DFT results

- gaseous OAc⁻, singlet, anion of: the neutral radical of the acetato ligand: ωB97X-D3(BJ) d(C-H) 1.093 Å, separation between the carbon atoms 1.555 Å, d(C-O) 1.253 Å
- gaseous HCNH, name: iminomethyl radical: ωB97X-D3(BJ) d(C-H) 1.098 Å, d(C–N) 1.228 Å, d(N-H) 1.020 Å
- gaseous OSiMe3⁻, singlet, anion of: trimethylsiloxyl radical: ωB97X-D3(BJ) d(C-H) 1.104 Å, d(Si-C) 1.916 Å, d(Si–O) 1.567 Å
- near-interface C dangling bond (three C–Si back bonds) in model 3 of polar-face 4H-SiC/SiO2 after H addition, 0.9 Å into the 4H-SiC from its (000-1) carbon-face interface with SiO2 (interface 2): r2SCAN (remark: one site in one model; this method missed its lab check) length of the C-H bond, charge 0 1.099 Å, harmonic C-H stretch wavenumber, charge state 0 3011 cm⁻¹, C-H stretching-mode wavenumber including anharmonicity, charge state 0 2892 cm⁻¹, harmonic ω(C-D) at charge state 0 2210 cm⁻¹, anharmonic fundamental C–²H stretch wavenumber, charge state 0 2146 cm⁻¹
- gaseous (CF3)2C=CH2, name: hexafluoroisobutene: ωB97X-D3(BJ) d(C-H) 1.083 Å, shortest bond distance r(C–C) 1.321 Å, d_max(C–C bond) 1.513 Å, d(C-F) 1.343 Å
- gaseous CF3C≡CH⁻, doublet, anion of: 3,3,3-trifluoropropyne: ωB97X-D3(BJ) (remark: the ion is at best metastable) d(C-H) 1.095 Å, shortest bond distance r(C–C) 1.291 Å, d_max(C–C bond) 1.465 Å, d(C-F) 1.374 Å
- gaseous n-C3F7OCH3, name: heptafluoropropyl methyl ether: ωB97X-D3(BJ) d(C-H) 1.099 Å, shortest C–O bond length 1.344 Å, maximum bond length d_max(C–O) 1.438 Å, shortest C–F bond length 1.337 Å, maximum bond length d_max(C–F) 1.360 Å, internuclear distance of the C–C bond 1.560 Å
- gaseous CH2SH⁺, singlet, cation of: sulfanylmethyl radical: ωB97X-D3(BJ) d(C-H) 1.088 Å, d(C–S) 1.609 Å, d(S-H) 1.352 Å
- Si dangling bond (backed by one Ge, one O and one Si) with added CH3 near the interface of HfO2/SiO2 on Si0.75Ge0.25(001) strained to Si, 0.6 Å deep in Si0.75Ge0.25, from interface 1 at its top (001) face bordering SiO2: r2SCAN (remark: one site in one model; this method missed its lab check) length of the C-H bond, charge 0 1.087 Å, harmonic C-H stretch wavenumber, charge state 0 3121 cm⁻¹, C-H stretching-mode wavenumber including anharmonicity, charge state 0 3005 cm⁻¹, harmonic ω(C-D) at charge state 0 2292 cm⁻¹, anharmonic fundamental C–²H stretch wavenumber, charge state 0 2228 cm⁻¹
- gaseous C6H6, name: benzene: ωB97X-D3(BJ) d(C-H) 1.085 Å, internuclear distance of the C–C bond 1.390 Å
- gaseous HNiPr2⁺, doublet, cation of: diisopropylamine: ωB97X-D3(BJ) d(C-H) 1.100 Å, shortest bond distance r(C–C) 1.526 Å, d_max(C–C bond) 1.547 Å, d(C-N) 1.446 Å, d(N-H) 1.022 Å
- gaseous CH2OH⁺, singlet, cation of: hydroxymethyl radical: ωB97X-D3(BJ) d(C-H) 1.093 Å, d(C–O) 1.245 Å, d(O-H) 0.982 Å
- gaseous tBu-dad, name: 1,4-di-tert-butyl-1,4-diazabutadiene: ωB97X-D3(BJ) d(C-H) 1.102 Å, shortest bond distance r(C–C) 1.484 Å, d_max(C–C bond) 1.535 Å, shortest C–N bond length 1.264 Å, maximum bond length d_max(C–N) 1.472 Å
- gaseous PhPO3H2⁺, doublet, cation of: phenylphosphonic acid: ωB97X-D3(BJ) d(C-H) 1.095 Å
- gaseous MeNO2, name: nitromethane: ωB97X-D3(BJ) d(C-H) 1.086 Å, d(C–N) 1.493 Å, d(N-O) 1.212 Å